First-principles data

* amorphous In-Zn mixed oxide with a molar In-to-Zn ratio of 2:1, In atom (bonded to 5 O; to 6 O without the defect; 3.96 Å from the defect) at interstitial H (charge -1; as a hydroxyl; nearest metals Zn at 2.5 Å, Zn at 2.6 Å, In at 2.6 Å, In at 2.6 Å and In at 2.8 Å): HSE06 on r²SCAN geometries (remark: such values missed their lab check, which had only other elements; a learned potential made the glass; it may ionize in a larger cell; metals trap two of the electrons, and in HSE06 such forms are almost never as stable as charge +1; includes a lasting rearrangement of the glass) quadrupole coupling C_Q of ¹¹⁵In 70 MHz
* low-density amorphous structure of InGaZnO4 at 5.53 grams per cubic centimetre, In atom (bonded to 5 O; to 6 O without the defect; 2.12 Å from the defect) at an O vacancy (charge +2; the missing O was bonded to 2 In and 1 Ga; nearest metals In at 2.1 Å, In at 2.5 Å, Ga at 2.6 Å, Ga at 3.2 Å and Zn at 3.6 Å): r²SCAN (remark: such values missed their lab check, which had only other elements; a learned potential made the glass; includes a lasting rearrangement of the glass; the sign means little, as η is near 1) quadrupole coupling C_Q of ¹¹⁵In 244 MHz, field-gradient asymmetry η 0.99
* a-In–Ga–Zn–O with cation ratio In:Ga:Zn = 5:1:6, In atom (bonded to 6 O; 3.93 Å from the defect) at an O vacancy holding two H (charge 0; as two H on metals; the missing O was bonded to 1 In, 1 Ga and 1 Zn; nearest metals Zn at 1.9 Å, Ga at 1.9 Å, In at 2.3 Å, Zn at 3.4 Å and Zn at 3.5 Å): HSE06 on r²SCAN geometries (remark: such values missed their lab check, which had only other elements; a learned potential made the glass) quadrupole coupling C_Q of ¹¹⁵In 134 MHz
* In2O3 in the amorphous phase, In atom (bonded to 5 O; 3.90 Å from the defect) at an O vacancy (charge +2; the missing O was bonded to 3 In; nearest metals In at 2.4 Å, In at 2.6 Å, In at 2.8 Å, In at 3.8 Å and In at 3.9 Å): LAK on r²SCAN geometries (remark: such values missed their lab check, which had only other elements; a learned potential made the glass) quadrupole coupling C_Q of ¹¹⁵In -297 MHz